[transition-state theory on ωB97M-V//r2SCAN+rVV10] (100) crystal plane of beta-phase ZrF4, as a surface, ligand transfer F* + CH3COOH → CH3COO* + HF, which hands CH3COO to a top Zr atom (originally bonded to 6 F), surface area of 1.54 nm² per cell (remark: r2SCAN+rVV10 missed its lab check on barriers; a lower path may exist; the products lie above the transition state): log10 of the rate constant of crossing the barrier in s⁻¹ (from the adsorbed state, 150 °C) = 0.0, log10 of the rate constant of crossing the barrier in s⁻¹ (from the adsorbed state, 250 °C) = 2.4, log10 of the rate constant of crossing the barrier in s⁻¹ (from the adsorbed state, 350 °C) = 4.1
[transition-state theory on RPBE//r2SCAN+rVV10] amorphous Si3N4 surface terminated with 4.3 NH2 and 4.3 NH per nm², etch step (*N)3SiF + HF(g) + H2O(g) → (*N)2SiF2 + *NH + H2O(g) (HF breaking the Si-N back bond, with H2O as the proton's relay), fourfold-coordinated Si, initially 1.61 Å from F and 1.74/1.74/1.75 Å from its N neighbors, 1.74 Å bond dissociates, 1.16 nm² simulation cell (remark: r2SCAN+rVV10 missed its lab check on barriers; a higher saddle may lie on the way; a lower path may exist; its edge-sharing tetrahedra may be unusually reactive; one patch of a glass that a learned potential made; one site of one small amorphous model; the surface is metastable, as it has a lower form): log10 of the rate constant of crossing the barrier in s⁻¹ (from the adsorbed state, 25 °C) = -22.6, log10 of the rate constant of crossing the barrier in s⁻¹ (from the adsorbed state, 250 °C) = -7.0
[transition-state theory on r2SCAN+rVV10] Co(0001) surface, no adsorbates or surface termination groups, reaction OMe* → O* + CH3* (ligand's decomposition on a metal; following MeOH → OMe* + H), A = 0.84 nm² per surface cell (remark: not checked against measurements): log10 of the rate constant of crossing the barrier in s⁻¹ (100 °C) = -6.8, log10 of the rate constant of crossing the barrier in s⁻¹ (200 °C) = -2.6, log10 of the rate constant of crossing the barrier in s⁻¹ (300 °C) = 0.2, log10 of the rate constant of crossing the barrier in s⁻¹ (400 °C) = 2.2
[transition-state theory on HSE06-D3(BJ)//r2SCAN+rVV10] otherwise unpassivated GaN(10-10) surface, reaction GaCl2* → GaCl* + Cl* (decomposition of an adsorbed fragment; the group's Cl moves to a surface N atom that is two bonds from its site, and its Ga atom bonds to a surface Ga atom that is three or more bonds from its site) at two bonded surface atoms (Ga-H and N-GaCl2), A = 1.32 nm² per surface cell (remark: r2SCAN+rVV10 missed its lab check on barriers; a higher saddle may lie on the way; a spin crossing wasn't calculated; the surface rearranged as it relaxed): log10 of the rate constant of crossing the barrier in s⁻¹ (700 °C) = -2.4, log10 of the rate constant of crossing the barrier in s⁻¹ (900 °C) = 0.3, log10 of the rate constant of crossing the barrier in s⁻¹ (1100 °C) = 2.2
[transition-state theory on HSE06-D3(BJ)//r2SCAN+rVV10 with a CCSD(T) cluster correction] Si(110) capped by a monolayer of H, one on each topmost Si, etch step (*Si)(*SiH)2SiI + I(g) → (*SiH)2SiI2 + *Si• (I• breaking the Si-Si back bond), surface area of 1.25 nm² per cell (remark: this method missed its lab check on barriers; semilocal DFT tends to lower or remove radicals' barriers): log10 of the rate constant of crossing the barrier in s⁻¹ (from the adsorbed state, 25 °C) = -1.0, log10 of the rate constant of crossing the barrier in s⁻¹ (from the adsorbed state, 250 °C) = 5.0, log10 of the rate constant of crossing the barrier in s⁻¹ (from the adsorbed state, 600 °C) = 8.2
[transition-state theory on HSE06-D3(BJ)//r2SCAN+rVV10 with a ωB97M-V cluster correction] (101) face of α-cristobalite (SiO2) bearing 4.9 single silanols (≡Si–OH) per square nanometre, reaction In-O-H* + SiH3(NiPr2) → In-O-SiH3* + HNiPr2 (next cycle's ligand exchange; following O-H* + InMe3 → O-InMe2* + CH4 and then O-InMe2* + H2O → O-InMe(OH)* + CH4 and then O-InMe(OH)* + H2O → O-In(OH)2* + CH4; the grafted In is bonded to one O and one OH of the surface), in-plane supercell area of 1.63 nm² (remark: r2SCAN+rVV10 missed its lab check on barriers; a barrierless path may exist; a lower path may exist; the starting surface has a lower form): log10 of the rate constant of crossing the barrier in s⁻¹ (from the adsorbed state, 100 °C) = 11.5, log10 of the rate constant of crossing the barrier in s⁻¹ (from the adsorbed state, 200 °C) = 11.7, log10 of the rate constant of crossing the barrier in s⁻¹ (from the adsorbed state, 300 °C) = 11.8, log10 of the rate constant of crossing the barrier in s⁻¹ (from the adsorbed state, 400 °C) = 12.0
[transition-state theory on r2SCAN+rVV10] AlF3/α-AlF3(01-12) with one AlF3 unit added, ligand transfer F* + TiCl4 → Cl* + TiFCl3, which hands Cl to the added Al atom (originally bonded to 5 F; already with 1 Cl in place of as many F), surface area of 1.92 nm² per cell (remark: this method missed its lab check on barriers; a higher saddle may lie on the way; a lower path may exist; the barrier may be largely the molecule's release from another site; the products lie above the transition state): log10 of the rate constant of crossing the barrier in s⁻¹ (from the adsorbed state, 150 °C) = -7.1, log10 of the rate constant of crossing the barrier in s⁻¹ (from the adsorbed state, 250 °C) = -2.8, log10 of the rate constant of crossing the barrier in s⁻¹ (from the adsorbed state, 350 °C) = 0.1
[transition-state theory on HSE06-D3(BJ)//r2SCAN+rVV10 with a ωB97M-V cluster correction] H-Ge(111) surface with each top Ge atom singly terminated, etch step (*Ge)GeH3 + HF(g) + H2O(g) → *GeH + GeH3F(g) + H2O(g) (HF breaking the last Ge-Ge back bond, with H2O as the proton's relay), simulation cell of 1.25 nm² (remark: r2SCAN+rVV10 missed its lab check on barriers): log10 of the rate constant of crossing the barrier in s⁻¹ (from the adsorbed state, 25 °C) = -18.1, log10 of the rate constant of crossing the barrier in s⁻¹ (from the adsorbed state, 250 °C) = -6.1, log10 of the rate constant of crossing the barrier in s⁻¹ (from the adsorbed state, 600 °C) = 0.2
[transition-state theory on r2SCAN+rVV10] bare (-111) surface of monoclinic ZrO2, reaction TiCl4 → TiCl3* + Cl* (dissociative adsorption), in-plane supercell area of 1.33 nm² (remark: this method missed its lab check on barriers): log10 of the rate constant of crossing the barrier in s⁻¹ (from the adsorbed state, 100 °C) = 7.7, log10 of the rate constant of crossing the barrier in s⁻¹ (from the adsorbed state, 200 °C) = 8.7, log10 of the rate constant of crossing the barrier in s⁻¹ (from the adsorbed state, 300 °C) = 9.3, log10 of the rate constant of crossing the barrier in s⁻¹ (from the adsorbed state, 400 °C) = 9.8
[transition-state theory on HSE06-D3(BJ)//r2SCAN+rVV10] otherwise clean Ge(001)-2×1, reaction I* + H* → HI(g) (recombinative desorption) at the two atoms of one dimer (Ge-I and Sn-H), 2.56 nm² cell (remark: r2SCAN+rVV10 missed its lab check on barriers; the products lie above the transition state): log10 of the rate constant of crossing the barrier in s⁻¹ (300 °C) = 0.9, log10 of the rate constant of crossing the barrier in s⁻¹ (400 °C) = 2.8, log10 of the rate constant of crossing the barrier in s⁻¹ (500 °C) = 4.1
[transition-state theory on HSE06-D3(BJ)//r2SCAN+rVV10] hydroxylated monoclinic-phase HfO2 (-111), OH site density 2.3 per nm² terminal plus 2.3 per nm² bridging, reaction Fe(CO)5 → Fe(CO)4* + CO (neutral ligand's displacement), A = 1.31 nm² per surface cell (remark: not checked against measurements): log10 of the rate constant of crossing the barrier in s⁻¹ (from the adsorbed state, 300 °C) = 1.1, log10 of the rate constant of crossing the barrier in s⁻¹ (from the adsorbed state, 400 °C) = 2.9
[transition-state theory on r2SCAN+rVV10] bixbyite-structure In2O3(111) fluorinated to 3.4 F per nm², ligand transfer F* + AlCl(CH3)2 → CH3* + AlFCl(CH3), which hands CH3 to a top In atom (originally bonded to 3 O and 3 F; already with 2 CH3 in place of as many F; already 2.7 Å from its original site), surface area of 1.78 nm² per cell (remark: this method missed its lab check on barriers; the barrier may be largely the molecule's release from another site; the products lie above the transition state; the reagent may bind far more strongly at the surface's O): log10 of the rate constant of crossing the barrier in s⁻¹ (from the adsorbed state, 150 °C) = -6.7, log10 of the rate constant of crossing the barrier in s⁻¹ (from the adsorbed state, 250 °C) = -3.1, log10 of the rate constant of crossing the barrier in s⁻¹ (from the adsorbed state, 350 °C) = -0.7